Crystal & Space group & Case & Method & Calculated energy gap [eV] \\
\hline
CaMnO$_{2}$ & No. 47 & SL with (m, n) = (3, 3) & HSE06 & 2.78 \\
Au$_{2}$InSn & No. 164 & SL with (m, n) = (2, 2) & PBEsol & 0.00 \\
BaSrC$_{4}$ & No. 8 & SL with (m, n) = (1, 1) & r2SCAN & 2.51 \\
ScHBr$_{2}$ & No. 194 & - & r2SCAN+D3(BJ) & 2.86 \\
PdCuTe$_{2}$Se$_{2}$ & No. 10 & SL with (m, n) = (1, 1) & optB88-vdW & 0.00 \\
FeCoPd$_{3}$ & No. 160 & - & PBEsol+DMFT & 0.00 \\
In$_{2}$NbVO$_{8}$ & No. 12 & SL with (m, n) = (2, 2) & HSE06 & 4.58 \\
Ga$_{4}$P$_{2}$AsSb & No. 82 & - & PBEsol & 0.69 \\
HfNiGe & P-6m2 & - & r2SCAN & 0.00 \\
cesium bromodichloride & No. 166 & - & r2SCAN & 2.72 \\
Rb$_{2}$K$_{2}$ZnCdPbSn & No. 8 & SL with (m, n) = (1, 1) & evGW0@r2SCAN & 0.79 \\
CoSnPb & No. 127 & SL with (m, n) = (1, 1) & HSE06 & 0.00 \\